Relaxed structures from a DFT study of an adatom of Si on free-standing monolayer 1T-SnS2

They can include metastable forms and reference structures, such as a clean host or a free molecule. Learned potentials proposed many of the starting structures, and made any amorphous part.

A slab (S72SiSn36, charge -1, net moment 1 μB), relaxed in HSE06:
109
Lattice="21.9573 0 0 -10.9787 19.0156 0 0 0 19" pbc="T T F"
S 20.488 1.382 7.015
S 16.241 1.024 7.987
S 18.246 4.557 7.976
S 7.291 16.439 8.196
S 10.911 16.802 8.187
S 12.708 1.058 8.322
S 14.527 4.31 8.289
S 3.61 16.805 8.314
S 2.06 1.246 8.391
S 10.92 4.247 8.45
S 16.49 7.456 8.439
S -5.466 13.733 8.443
S -7.261 16.907 8.414
S -0.025 16.879 8.417
S 9.108 1.066 8.467
S 9.11 7.396 8.549
S 12.782 7.426 8.455
S -1.761 7.468 8.537
S -3.63 10.587 8.483
S 10.962 10.557 8.502
S 14.628 10.591 8.457
S 5.441 13.603 8.499
S -1.809 13.719 8.479
S 1.828 13.673 8.5
S 9.158 13.688 8.495
S 12.807 13.773 8.457
S -3.643 16.908 8.461
S 5.483 1.059 8.56
Sn 20.033 3.138 8.619
S 7.276 4.235 8.573
S 0.198 4.274 8.601
S 3.639 10.493 8.621
S 7.294 10.53 8.575
S 0.033 10.553 8.58
Sn 21.858 0.157 8.661
S 3.608 4.219 8.724
S 1.799 7.35 8.722
S 5.445 7.37 8.656
Sn 7.281 18.876 9.14
Sn 16.39 3.165 9.543
Sn 3.648 19.001 9.653
Sn 12.794 3.161 9.811
Sn 14.653 6.361 9.849
Sn 5.464 15.809 9.811
Sn 10.984 6.341 9.934
Sn -3.613 6.392 9.932
Sn -5.488 9.538 9.907
Sn 12.806 9.521 9.923
Sn -7.312 12.698 9.897
Sn -3.654 12.685 9.918
Sn 10.976 12.692 9.93
Sn -5.468 15.838 9.892
Sn -1.819 15.842 9.901
Sn 1.829 15.838 9.856
Sn -9.095 15.887 9.893
Sn 9.13 15.881 9.886
Sn -3.65 19.005 9.949
Sn 0 19.01 9.853
Sn 9.147 3.163 9.95
Sn -1.832 9.534 10.001
Sn 9.149 9.51 9.998
Sn 0.005 12.68 9.973
Sn 3.655 12.652 10.009
Sn 7.322 12.676 9.979
Sn -7.311 18.947 9.992
Sn 5.498 3.152 10.06
Sn 7.314 6.332 10.051
Sn 1.823 9.502 10.105
Sn 5.486 9.492 10.081
Sn 3.641 6.31 10.169
Sn -0.067 6.374 10.187
Sn 1.826 3.082 10.26
S 19.275 2.168 10.723
Si 20.91 0.735 10.956
S 5.577 18.052 10.986
S 14.637 2.064 11.148
S 16.477 5.264 11.214
S -9.179 17.931 11.215
S 1.884 17.979 11.235
S 11.016 2.104 11.322
S 12.841 5.258 11.304
S 14.632 8.454 11.342
S -7.293 14.779 11.344
S 3.675 14.844 11.348
S 10.981 14.846 11.304
S 7.372 2.086 11.44
S 9.188 5.268 11.425
S -1.917 5.385 11.395
S 11 8.448 11.403
S -3.71 8.51 11.391
S -5.502 11.643 11.359
S 9.163 11.633 11.426
S 12.813 11.646 11.363
S -1.844 11.661 11.42
S -3.646 14.793 11.359
S 0.017 14.82 11.366
S 7.303 14.837 11.351
S -5.44 17.908 11.396
S -1.787 17.954 11.354
S 3.755 2.029 11.519
S 5.53 5.259 11.549
S 7.348 8.45 11.495
S 5.506 11.635 11.479
S 1.832 11.667 11.485
S 1.794 5.247 11.613
S -0.016 8.538 11.552
S 3.665 8.454 11.572
S 9.145 17.904 11.626
S 0.391 1.888 11.985

A slab (S72SiSn36, charge -1, net moment 1 μB), relaxed in HSE06:
109
Lattice="21.9573 0 0 -10.9787 19.0156 0 0 0 19" pbc="T T F"
S 3.666 10.567 7.649
S 1.824 13.731 7.647
S 0.004 16.909 7.644
S 5.488 1.047 7.72
S 1.925 1.113 7.728
S 9.152 1.064 7.663
S 12.819 1.059 7.668
S 16.487 1.055 7.742
S 20.03 1.112 7.725
S 3.649 4.233 7.721
S 7.332 4.236 7.675
S 10.986 4.239 7.672
S 14.667 4.232 7.701
S -1.825 7.391 7.702
S 1.825 7.388 7.681
S 5.496 7.398 7.667
S 9.162 7.399 7.675
S 12.82 7.404 7.689
S 16.478 7.386 7.699
S -3.655 10.569 7.674
S -0.011 10.568 7.658
S 7.325 10.575 7.674
S 10.996 10.589 7.705
S 14.633 10.581 7.7
S -5.493 13.742 7.701
S -1.834 13.724 7.656
S 5.486 13.726 7.67
S 9.156 13.753 7.745
S 10.976 16.794 7.727
S -3.671 16.904 7.677
S 3.651 16.905 7.667
S 7.318 16.903 7.737
S 0.012 4.226 7.774
S 18.315 4.225 7.761
S 12.814 13.751 7.763
S -7.315 16.916 7.773
Sn 10.961 19.008 8.779
Sn 7.349 0.001 9.132
Sn 10.981 0 9.106
Sn 9.161 3.178 9.122
Sn 12.815 3.176 9.135
Sn 7.331 6.348 9.125
Sn 10.987 6.345 9.128
Sn 3.674 6.367 9.136
Sn -5.485 9.512 9.142
Sn -1.829 9.514 9.126
Sn 1.831 9.515 9.11
Sn 5.489 9.513 9.112
Sn 9.157 9.513 9.139
Sn -3.655 12.677 9.124
Sn -0.002 12.678 9.1
Sn 3.652 12.673 9.101
Sn 7.301 12.661 9.141
Sn -1.824 15.847 9.105
Sn 1.822 15.845 9.098
Sn 5.464 15.833 9.147
Sn 3.635 19.011 9.137
Sn 3.72 -0.001 9.241
Sn 1.858 3.225 9.242
Sn 5.512 3.184 9.155
Sn 16.469 3.173 9.188
Sn 14.643 6.343 9.15
Sn -3.66 6.356 9.171
Sn 0.007 6.361 9.174
Sn 12.813 9.512 9.152
Sn -7.306 12.671 9.172
Sn 10.981 12.679 9.192
Sn -5.467 15.844 9.172
Sn -1.827 3.21 9.279
Sn -9.114 15.832 9.281
Sn 9.091 15.821 9.253
Sn 7.267 18.98 9.251
S 7.357 2.119 10.586
S 10.976 2.109 10.569
S 14.625 2.11 10.604
S 5.512 5.313 10.589
S 9.161 5.29 10.574
S 12.803 5.295 10.588
S 16.459 5.296 10.621
S 1.881 5.368 10.631
S 10.986 8.442 10.591
S -3.654 8.471 10.599
S 0 8.48 10.591
S 3.676 8.474 10.572
S 7.314 8.453 10.574
S 14.635 8.45 10.599
S -5.47 11.619 10.599
S -1.821 11.628 10.569
S 1.824 11.632 10.556
S 5.466 11.6 10.57
S 9.138 11.614 10.608
S 12.815 11.609 10.623
S 7.255 14.704 10.627
S -3.636 14.778 10.588
S 0.005 14.783 10.554
S 3.62 14.77 10.57
S -5.39 17.963 10.628
S -1.803 17.965 10.567
S 1.798 17.952 10.565
S 5.38 17.951 10.625
S 3.695 2.134 10.651
S 18.277 2.104 10.674
S -1.847 5.365 10.658
S -7.256 14.736 10.658
S 10.959 14.78 10.677
S 8.793 17.757 10.816
S 0.069 2.463 10.881
S -8.813 17.848 10.881
Si 0.098 0.061 11.356

A slab (S72SiSn36), relaxed in HSE06:
109
Lattice="21.9573 0 0 -10.9787 19.0156 0 0 0 19" pbc="T T F"
S 20.468 1.325 7.02
S 16.32 1.154 8.011
S 18.153 4.425 7.977
S 14.438 4.374 8.126
S 7.299 16.462 8.186
S 10.914 16.792 8.18
S 12.734 1.067 8.275
S 3.633 16.836 8.265
S 9.115 1.076 8.434
S 2.059 1.247 8.373
S 10.893 4.257 8.397
S 16.496 7.434 8.407
S 12.756 7.45 8.402
S -3.636 10.576 8.444
S 14.622 10.579 8.433
S -5.47 13.729 8.41
S -1.81 13.721 8.431
S 1.833 13.684 8.444
S 12.805 13.765 8.439
S -7.262 16.907 8.392
S -3.64 16.912 8.425
S -0.014 16.889 8.371
S 5.484 1.061 8.536
S 7.266 4.238 8.545
S -1.78 7.45 8.482
S 9.095 7.403 8.516
S 0.028 10.549 8.523
S 7.289 10.531 8.544
S 10.955 10.561 8.48
S 5.446 13.609 8.459
S 9.157 13.684 8.472
Sn 20.034 3.08 8.612
S 0.163 4.263 8.559
S 5.438 7.369 8.623
S 3.637 10.492 8.573
Sn -0.081 0.141 8.671
S 3.597 4.215 8.697
S 1.79 7.342 8.676
Sn 7.341 18.86 9.229
Sn 16.264 3.26 9.294
Sn 3.65 19.001 9.619
Sn 12.753 3.171 9.736
Sn 14.616 6.388 9.769
Sn 1.833 15.844 9.803
Sn 5.471 15.803 9.777
Sn -0.004 19.009 9.81
Sn 9.134 3.167 9.92
Sn -3.604 6.426 9.906
Sn 10.959 6.352 9.89
Sn -1.829 9.54 9.949
Sn 12.793 9.528 9.9
Sn -5.493 9.551 9.875
Sn -7.312 12.701 9.872
Sn -3.653 12.689 9.878
Sn 0.006 12.685 9.918
Sn 10.975 12.688 9.914
Sn -5.465 15.838 9.861
Sn -1.819 15.843 9.859
Sn -9.089 15.882 9.875
Sn 9.138 15.854 9.866
Sn -3.649 19.004 9.92
Sn 5.494 3.151 10.036
Sn 7.301 6.334 10.025
Sn 5.477 9.493 10.046
Sn 9.138 9.514 9.973
Sn 3.651 12.652 9.957
Sn 7.316 12.671 9.952
Sn -7.304 18.944 9.976
Sn 3.636 6.311 10.134
Sn -0.065 6.369 10.141
Sn 1.819 9.503 10.053
Sn 1.831 3.077 10.237
S 19.269 2.185 10.737
Si 20.914 0.743 10.965
S 14.746 2.149 11.007
S 16.492 5.084 11.044
S 5.549 18.057 10.974
S 12.856 5.253 11.23
S -9.183 17.932 11.19
S 1.89 18.002 11.192
S 11.043 2.109 11.278
S -1.931 5.379 11.342
S 14.646 8.417 11.304
S -5.499 11.641 11.329
S 12.821 11.635 11.344
S -7.285 14.777 11.321
S -3.639 14.793 11.321
S 0.023 14.828 11.315
S 7.299 14.835 11.327
S 10.986 14.839 11.292
S 3.667 14.855 11.296
S -1.779 17.956 11.315
S 7.381 2.084 11.413
S 9.193 5.266 11.392
S 11.001 8.44 11.373
S -3.724 8.505 11.36
S 5.493 11.638 11.442
S 9.158 11.631 11.405
S -1.844 11.658 11.37
S 1.824 11.67 11.43
S -5.432 17.903 11.37
S 3.76 2.026 11.5
S 5.522 5.258 11.521
S 7.34 8.45 11.467
S -0.033 8.537 11.497
S 3.649 8.456 11.532
S 1.779 5.247 11.576
S 9.119 17.911 11.607
S 0.393 1.903 11.98

A slab (S72SiSn36, charge -2), relaxed in HSE06:
109
Lattice="21.9573 0 0 -10.9787 19.0156 0 0 0 19" pbc="T T F"
S 20.523 1.446 6.999
S 16.181 0.889 7.876
S 18.357 4.678 7.946
S 7.287 16.4 8.175
S 10.908 16.812 8.161
S 12.672 1.064 8.296
S 3.58 16.759 8.3
S 2.066 1.255 8.388
S 14.538 4.305 8.362
S -5.467 13.731 8.43
S 12.802 13.773 8.435
S -7.264 16.91 8.389
S -3.65 16.905 8.442
S -0.042 16.869 8.401
S 9.091 1.068 8.453
S 10.914 4.253 8.467
S 12.78 7.421 8.481
S 16.48 7.47 8.456
S -3.628 10.586 8.504
S 10.953 10.551 8.508
S 14.626 10.595 8.455
S 1.818 13.649 8.523
S 5.429 13.586 8.514
S -1.81 13.707 8.485
S 9.151 13.682 8.491
Sn 21.852 0.171 8.633
S 5.478 1.067 8.55
Sn 20.025 3.171 8.643
S 7.268 4.245 8.588
S 9.104 7.396 8.576
S -1.747 7.489 8.6
S 0.035 10.548 8.63
S 7.285 10.525 8.601
S 0.216 4.281 8.659
S 5.438 7.372 8.699
S 3.63 10.484 8.67
S 3.609 4.231 8.754
S 1.798 7.353 8.783
Sn 7.236 18.891 9.023
Sn 3.647 19.006 9.592
Sn 16.452 3.12 9.701
Sn 12.806 3.159 9.823
Sn 5.452 15.82 9.799
Sn 0.001 19.012 9.834
Sn 14.66 6.346 9.885
Sn -5.493 9.528 9.924
Sn 12.803 9.522 9.928
Sn -7.318 12.696 9.882
Sn -3.661 12.682 9.92
Sn 10.97 12.697 9.919
Sn -5.475 15.838 9.869
Sn -1.825 15.842 9.887
Sn 1.821 15.833 9.853
Sn -9.104 15.889 9.864
Sn 9.117 15.902 9.872
Sn -3.652 19.007 9.933
Sn 9.146 3.162 9.952
Sn 10.989 6.336 9.961
Sn -3.629 6.372 9.959
Sn 9.148 9.511 10.019
Sn -0.001 12.678 10.003
Sn 3.652 12.655 10.043
Sn 7.319 12.685 9.989
Sn -7.316 18.949 9.973
Sn 5.497 3.152 10.07
Sn 7.314 6.333 10.081
Sn -1.839 9.535 10.053
Sn 5.484 9.495 10.122
Sn 3.638 6.31 10.219
Sn -0.077 6.374 10.245
Sn 1.818 9.502 10.166
Sn 1.825 3.083 10.285
S 19.329 2.13 10.73
Si 20.946 0.71 10.945
S 5.583 18.059 10.943
S 14.523 1.982 11.189
S -9.167 17.918 11.204
S 1.877 17.966 11.204
S 10.986 2.096 11.315
S 12.819 5.259 11.34
S 16.455 5.407 11.324
S -7.299 14.783 11.319
S -3.655 14.8 11.346
S 7.299 14.845 11.345
S 10.977 14.853 11.28
S -1.795 17.952 11.336
S 7.363 2.08 11.437
S 9.177 5.265 11.446
S -3.714 8.525 11.42
S 10.991 8.457 11.422
S 14.608 8.486 11.356
S 9.162 11.642 11.434
S -5.513 11.655 11.359
S -1.853 11.678 11.448
S 12.801 11.664 11.354
S 0.003 14.825 11.371
S 3.674 14.846 11.358
S -5.443 17.906 11.374
S 3.764 2.018 11.522
S -1.925 5.391 11.452
S 7.349 8.453 11.527
S 5.511 11.642 11.509
S 1.83 11.676 11.529
S 5.533 5.253 11.58
S -0.012 8.542 11.616
S 3.672 8.456 11.625
S 9.175 17.883 11.619
S 1.801 5.24 11.663
S 0.436 1.838 12.001

A slab (S72SiSn36, charge +2), relaxed in rev-vdW-DF2:
109
Lattice="22.0974 0 0 -11.0487 19.1369 0 0 0 19" pbc="T T F"
S 3.759 4.297 7.272
S 7.383 4.255 7.348
S 11.031 4.255 7.349
S 14.655 4.298 7.273
S 9.208 7.442 7.345
S 5.535 7.456 7.346
S 12.88 7.457 7.349
S 7.359 10.616 7.344
S 11.056 10.617 7.346
S 9.208 13.735 7.267
S 1.813 1.079 7.372
S 5.522 1.063 7.366
S 9.206 1.064 7.375
S 12.891 1.064 7.366
S 16.603 1.08 7.373
S 20.256 1.065 7.416
S -0.002 4.221 7.37
S 18.417 4.219 7.373
S -1.842 7.429 7.377
S 1.839 7.442 7.363
S 16.575 7.442 7.366
S -3.681 10.633 7.385
S -0.004 10.632 7.383
S 3.682 10.633 7.37
S 14.732 10.634 7.374
S -5.526 13.828 7.385
S -1.843 13.825 7.391
S 1.84 13.828 7.383
S 5.524 13.826 7.36
S 12.891 13.827 7.364
S -7.379 17.022 7.379
S -3.687 17.012 7.386
S 0.001 17.012 7.385
S 3.694 17.021 7.376
S 7.392 17.032 7.367
S 11.022 17.032 7.369
Sn 1.982 3.273 8.689
Sn 16.43 3.273 8.688
Sn 9.207 15.786 8.682
Sn -1.839 3.221 8.843
Sn 5.567 3.197 8.829
Sn 12.846 3.196 8.831
Sn 3.709 6.416 8.827
Sn 7.375 6.386 8.836
Sn 11.039 6.386 8.838
Sn 14.705 6.416 8.831
Sn 5.526 9.569 8.849
Sn 9.207 9.559 8.835
Sn 7.349 12.719 8.824
Sn 11.065 12.72 8.825
Sn -11.023 19.124 8.841
Sn 7.34 19.121 8.842
Sn 9.207 3.193 8.854
Sn -3.691 6.406 8.859
Sn 0.008 6.407 8.858
Sn -5.525 9.582 8.862
Sn -1.842 9.582 8.871
Sn 1.841 9.581 8.859
Sn 12.888 9.57 8.852
Sn -7.357 12.755 8.862
Sn -3.681 12.762 8.878
Sn -0.004 12.762 8.876
Sn 3.673 12.755 8.858
Sn -9.19 15.93 8.859
Sn -5.516 15.945 8.874
Sn -1.842 15.946 8.879
Sn 1.832 15.944 8.871
Sn 5.506 15.929 8.855
Sn -7.34 19.134 8.861
Sn -3.674 19.133 8.864
Sn -0.01 19.133 8.863
Sn 3.656 19.133 8.859
S 7.358 2.13 10.343
S 11.055 2.129 10.343
S 3.644 2.159 10.291
S 14.772 2.158 10.291
S -1.84 5.296 10.336
S 1.849 5.269 10.289
S 5.518 5.315 10.311
S 9.206 5.32 10.33
S 12.895 5.314 10.313
S 16.567 5.267 10.29
S 3.681 8.501 10.339
S 7.367 8.507 10.328
S 11.045 8.507 10.329
S 14.733 8.501 10.342
S 5.53 11.703 10.338
S 9.206 11.704 10.308
S 12.883 11.703 10.341
S 7.413 14.905 10.285
S 11 14.905 10.287
S -9.228 18.086 10.338
S 5.543 18.084 10.335
S -3.685 8.498 10.354
S 0.003 8.498 10.352
S -5.529 11.696 10.357
S -1.841 11.693 10.363
S 1.845 11.696 10.354
S -7.378 14.89 10.355
S -3.687 14.889 10.365
S 0.004 14.888 10.364
S 3.693 14.888 10.351
S -5.533 18.083 10.356
S -1.842 18.079 10.358
S 1.849 18.082 10.354
S -0.106 2.065 10.452
S 18.528 2.06 10.459
S 9.207 18.197 10.451
Si 20.255 1.062 11.733

A slab (S128SiSn64, charge +2), relaxed in r2SCAN+rVV10:
193
Lattice="29.2413 0 0 -14.6207 25.3237 0 0 0 19" pbc="T T F"
S 3.745 4.274 7.327
S 21.844 4.264 7.299
S 12.786 19.952 7.298
S 1.803 1.081 7.401
S 5.487 1.064 7.415
S 9.144 1.063 7.45
S 16.442 1.055 7.448
S 20.099 1.053 7.412
S 23.783 1.074 7.399
S 27.414 1.057 7.432
S 0.009 4.189 7.404
S 7.342 4.232 7.432
S 14.608 4.221 7.448
S 18.241 4.222 7.404
S 25.583 4.185 7.392
S -1.821 7.368 7.407
S 1.836 7.388 7.42
S 5.507 7.411 7.435
S 16.429 7.388 7.42
S 20.079 7.403 7.382
S 23.759 7.382 7.383
S -3.646 10.546 7.41
S 0.007 10.548 7.436
S 14.609 10.546 7.427
S 18.264 10.553 7.402
S 21.929 10.551 7.394
S -5.476 13.718 7.409
S -1.818 13.718 7.436
S 12.783 13.701 7.421
S 16.442 13.707 7.401
S 20.102 13.716 7.396
S -7.306 16.888 7.406
S -3.646 16.887 7.432
S 10.948 16.852 7.406
S 14.621 16.853 7.381
S 18.274 16.881 7.392
S 9.133 20.046 7.414
S -9.139 20.059 7.404
S -5.478 20.056 7.43
S 16.443 20.051 7.379
S -10.98 23.23 7.401
S -7.311 23.223 7.428
S 7.321 23.22 7.424
S 10.992 23.226 7.399
S 14.586 23.23 7.39
S 12.793 1.058 7.462
S 10.972 4.225 7.46
S 9.147 7.394 7.457
S 12.786 7.386 7.452
S 10.96 10.548 7.453
S 3.664 10.555 7.457
S 7.315 10.557 7.464
S 1.834 13.718 7.46
S 5.484 13.717 7.468
S 9.13 13.707 7.452
S 0.008 16.886 7.457
S 3.658 16.884 7.467
S 7.306 16.878 7.452
S -1.82 20.053 7.454
S 1.832 20.051 7.465
S 5.484 20.051 7.453
S -3.651 23.219 7.452
S 0.003 23.215 7.462
S 3.659 23.213 7.451
Sn 1.977 3.253 8.71
Sn 23.608 3.253 8.693
Sn 12.793 21.986 8.692
Sn -1.828 3.199 8.837
Sn 21.895 6.376 8.831
Sn 14.641 18.941 8.829
Sn -14.592 25.309 8.836
Sn 10.937 25.309 8.838
Sn 10.971 -0.002 8.925
Sn 14.614 -0.002 8.927
Sn 5.538 3.175 8.872
Sn 9.159 3.169 8.922
Sn 12.793 3.167 8.93
Sn 16.427 3.169 8.906
Sn 20.047 3.175 8.85
Sn 7.332 6.344 8.913
Sn 10.972 6.335 8.93
Sn 14.613 6.335 8.912
Sn 18.254 6.345 8.869
Sn -3.667 6.361 8.859
Sn 0.011 6.361 8.878
Sn 3.69 6.375 8.875
Sn -5.489 9.516 8.86
Sn -1.828 9.513 8.886
Sn 1.833 9.516 8.907
Sn 5.496 9.514 8.927
Sn 9.144 9.501 8.933
Sn 12.793 9.497 8.916
Sn 16.441 9.502 8.886
Sn 20.09 9.515 8.861
Sn -7.311 12.67 8.864
Sn -3.655 12.672 8.885
Sn 0 12.671 8.913
Sn 3.655 12.67 8.933
Sn 7.311 12.662 8.935
Sn 10.965 12.655 8.915
Sn 14.621 12.655 8.886
Sn 18.275 12.662 8.866
Sn -9.132 15.824 8.862
Sn -5.48 15.83 8.881
Sn -1.828 15.831 8.911
Sn 1.824 15.83 8.932
Sn 5.477 15.824 8.933
Sn 9.13 15.808 8.91
Sn 12.793 15.803 8.87
Sn 16.456 15.808 8.859
Sn 10.945 18.941 8.852
Sn -10.952 18.979 8.855
Sn -7.303 18.989 8.88
Sn -3.653 18.992 8.907
Sn -0.003 18.992 8.929
Sn 3.647 18.989 8.933
Sn 7.297 18.979 8.909
Sn -12.774 22.134 8.855
Sn 9.118 22.134 8.88
Sn -9.125 22.151 8.879
Sn -5.475 22.154 8.906
Sn -1.828 22.155 8.926
Sn 1.82 22.154 8.93
Sn 5.469 22.151 8.913
Sn -10.935 25.32 8.873
Sn -7.292 25.32 8.899
Sn 3.636 25.32 8.906
Sn 7.279 25.32 8.879
S 3.608 2.135 10.295
S 21.977 2.145 10.283
S -1.833 5.249 10.32
S 1.825 5.222 10.297
S 23.753 5.229 10.271
S 5.467 5.266 10.346
S 20.119 5.275 10.308
S -3.663 8.428 10.337
S 18.287 8.443 10.339
S 21.936 8.436 10.322
S -5.486 11.602 10.337
S 16.457 11.613 10.348
S 20.108 11.609 10.332
S -7.314 14.772 10.337
S 14.627 14.782 10.339
S 18.279 14.777 10.331
S -9.145 17.939 10.333
S 16.446 17.947 10.32
S 12.801 17.953 10.308
S -10.981 21.105 10.331
S 11.018 21.128 10.284
S 14.577 21.123 10.268
S -12.819 24.278 10.316
S 9.166 24.286 10.327
S -0.114 2.045 10.435
S 25.699 2.047 10.433
S 7.294 2.106 10.371
S 10.962 2.107 10.396
S 14.628 2.111 10.392
S 18.293 2.116 10.36
S 9.132 5.274 10.391
S 12.799 5.277 10.394
S 16.462 5.28 10.364
S -0.008 8.425 10.359
S 3.643 8.43 10.376
S 7.306 8.437 10.394
S 10.97 8.444 10.395
S 14.632 8.446 10.372
S -1.837 11.597 10.363
S 1.817 11.6 10.387
S 5.478 11.607 10.403
S 9.142 11.612 10.397
S 12.803 11.615 10.373
S -3.664 14.768 10.36
S -0.009 14.769 10.387
S 3.652 14.774 10.402
S 7.314 14.78 10.397
S 10.976 14.784 10.366
S -5.492 17.935 10.357
S -1.836 17.935 10.384
S 1.826 17.94 10.4
S 5.49 17.946 10.395
S 9.151 17.952 10.363
S -7.324 21.102 10.356
S -3.664 21.1 10.382
S -0.001 21.103 10.398
S 3.665 21.111 10.394
S 7.33 21.114 10.37
S -9.156 24.27 10.352
S -5.494 24.264 10.379
S -1.829 24.266 10.396
S 1.837 24.272 10.391
S 5.501 24.282 10.368
S 12.794 24.399 10.432
Si 27.412 1.054 11.702

A slab (S72SiSn36, charge +1, net moment 1 μB), relaxed in r2SCAN+rVV10:
109
Lattice="21.931 0 0 -10.9655 18.9928 0 0 0 19" pbc="T T F"
S 2.058 1.19 7.811
S 19.863 1.178 7.785
S 10.95 16.612 7.789
S 5.523 1.044 8.13
S 16.398 1.065 8.126
S 3.666 4.259 8.13
S 18.241 4.27 8.13
S 10.971 10.525 8.15
S 9.121 13.673 8.124
S 12.821 13.665 8.127
S 9.144 1.049 8.186
S 12.784 1.047 8.186
S 0.018 4.206 8.163
S 7.332 4.232 8.151
S 10.96 4.221 8.173
S 14.6 4.237 8.153
S -1.822 7.388 8.202
S 1.819 7.382 8.205
S 5.48 7.394 8.185
S 9.135 7.381 8.172
S 12.791 7.385 8.172
S 16.448 7.395 8.184
S 7.298 10.548 8.183
S 14.629 10.547 8.183
S -3.644 10.556 8.21
S 0 10.558 8.222
S 3.656 10.557 8.214
S -5.476 13.72 8.2
S -1.82 13.713 8.222
S 1.831 13.719 8.224
S 5.485 13.723 8.203
S -7.311 16.9 8.161
S -3.66 16.876 8.204
S 0.007 16.88 8.215
S 3.66 16.883 8.204
S 7.35 16.904 8.162
Sn 10.955 18.988 8.243
Sn 18.223 0.031 9.549
Sn 9.138 15.768 9.547
Sn 3.708 0.01 9.56
Sn 1.863 3.204 9.56
Sn 5.511 3.18 9.587
Sn 9.143 3.167 9.642
Sn 12.781 3.17 9.643
Sn 16.411 3.192 9.591
Sn 20.053 3.211 9.563
Sn 7.314 6.335 9.641
Sn 10.963 6.33 9.641
Sn 14.611 6.34 9.643
Sn 9.136 9.485 9.64
Sn 12.796 9.485 9.641
Sn -7.297 12.638 9.649
Sn 7.306 12.644 9.647
Sn 10.97 12.62 9.587
Sn 12.81 15.763 9.562
Sn 10.966 0.001 9.669
Sn 14.601 0.006 9.65
Sn 3.663 6.348 9.651
Sn -3.67 6.353 9.651
Sn -0.005 6.356 9.676
Sn -5.483 9.496 9.666
Sn -1.827 9.505 9.683
Sn 1.827 9.504 9.685
Sn 5.484 9.496 9.667
Sn -3.647 12.657 9.682
Sn 0.003 12.663 9.695
Sn 3.654 12.662 9.685
Sn -5.461 15.81 9.674
Sn -1.82 15.823 9.685
Sn 1.827 15.826 9.686
Sn 5.471 15.822 9.677
Sn -3.635 18.991 9.651
Si 0.013 0.005 10.716
S 3.608 2.085 11.013
S 18.28 2.086 11.021
S 10.945 14.795 11.017
S 7.289 2.113 11.096
S 10.958 2.115 11.122
S 14.64 2.119 11.097
S -1.832 5.25 11.104
S 1.818 5.23 11.099
S 5.474 5.256 11.095
S 9.132 5.273 11.107
S 12.79 5.279 11.109
S 16.449 5.26 11.099
S -3.655 8.43 11.139
S 3.659 8.427 11.139
S 7.31 8.435 11.12
S 10.966 8.44 11.108
S 14.61 8.437 11.122
S -5.493 11.613 11.138
S 5.497 11.615 11.137
S 9.155 11.622 11.093
S 12.78 11.617 11.096
S -7.332 14.782 11.101
S 7.365 14.8 11.094
S -5.523 17.949 11.099
S -1.838 17.948 11.14
S 1.841 17.945 11.139
S 5.532 17.972 11.096
S 0.019 2.08 11.215
S -0.005 8.434 11.155
S -1.828 11.606 11.158
S 1.834 11.61 11.159
S -3.664 14.772 11.154
S 0.007 14.775 11.159
S 3.665 14.778 11.154
S -9.155 17.964 11.214
S 9.17 17.953 11.192

A slab (S72SiSn36, charge +1, net moment 1 μB), relaxed in rev-vdW-DF2:
109
Lattice="22.0974 0 0 -11.0487 19.1369 0 0 0 19" pbc="T T F"
S 2.08 1.203 7.791
S 20.008 1.191 7.765
S 11.034 16.731 7.769
S 5.566 1.05 8.109
S 16.522 1.072 8.107
S 0.017 4.24 8.146
S 3.692 4.292 8.109
S 7.39 4.266 8.132
S 14.71 4.271 8.136
S 18.379 4.303 8.111
S 11.055 10.604 8.132
S 9.189 13.777 8.104
S 12.919 13.769 8.109
S -7.365 17.027 8.144
S 7.403 17.03 8.144
S 9.214 1.056 8.169
S 12.881 1.053 8.17
S 11.043 4.254 8.156
S -1.836 7.445 8.189
S 1.831 7.438 8.19
S 9.205 7.436 8.155
S 12.888 7.441 8.157
S 5.521 7.451 8.168
S 16.574 7.45 8.17
S -3.671 10.637 8.199
S -0.002 10.639 8.212
S 3.683 10.638 8.201
S 7.352 10.628 8.167
S 14.739 10.628 8.168
S -5.517 13.824 8.187
S -1.834 13.815 8.211
S 1.843 13.822 8.213
S 5.524 13.826 8.189
S -3.689 17.003 8.189
S 0.007 17.007 8.202
S 3.685 17.01 8.19
Sn 11.038 19.133 8.233
Sn 18.359 0.031 9.548
Sn 9.206 15.886 9.546
Sn 3.738 0.011 9.558
Sn 1.879 3.229 9.558
Sn 5.554 3.205 9.582
Sn 9.213 3.191 9.643
Sn 12.878 3.194 9.646
Sn 16.535 3.215 9.59
Sn 20.204 3.234 9.563
Sn 7.37 6.383 9.642
Sn 11.046 6.378 9.644
Sn 14.721 6.387 9.647
Sn 9.205 9.557 9.643
Sn 12.892 9.557 9.645
Sn 7.36 12.739 9.65
Sn 11.053 12.715 9.586
Sn 12.906 15.882 9.561
Sn 11.049 0.001 9.673
Sn 14.711 0.005 9.653
Sn -0.006 6.405 9.682
Sn 3.691 6.396 9.652
Sn 18.399 6.401 9.655
Sn -5.525 9.568 9.673
Sn -1.842 9.576 9.692
Sn 1.841 9.576 9.692
Sn 5.525 9.568 9.671
Sn -7.353 12.734 9.653
Sn -3.675 12.753 9.691
Sn 0.002 12.759 9.705
Sn 3.681 12.758 9.692
Sn -5.502 15.929 9.68
Sn -1.834 15.942 9.692
Sn 1.84 15.946 9.693
Sn 5.511 15.941 9.682
Sn -3.662 19.135 9.653
Si 0.01 0.004 10.729
S 3.635 2.101 11.032
S 18.418 2.101 11.04
S 11.027 14.907 11.037
S 7.343 2.129 11.115
S 11.039 2.131 11.144
S 14.753 2.134 11.117
S -1.845 5.286 11.126
S 1.833 5.266 11.121
S 5.515 5.294 11.114
S 9.2 5.312 11.128
S 12.886 5.32 11.132
S 16.574 5.297 11.12
S 7.365 8.497 11.142
S 11.049 8.503 11.13
S 14.719 8.5 11.146
S 9.225 11.712 11.114
S 12.875 11.707 11.117
S -7.39 14.897 11.124
S 7.424 14.913 11.116
S -5.568 18.088 11.12
S 5.576 18.11 11.118
S 0.018 2.09 11.235
S -3.682 8.491 11.164
S -0.006 8.495 11.181
S 3.688 8.488 11.163
S -5.537 11.703 11.164
S -1.843 11.693 11.186
S 1.848 11.698 11.186
S 5.54 11.703 11.161
S -3.694 14.885 11.18
S 0.007 14.887 11.186
S 3.691 14.89 11.18
S -9.23 18.103 11.234
S -1.854 18.086 11.164
S 1.856 18.082 11.163
S 9.243 18.091 11.213
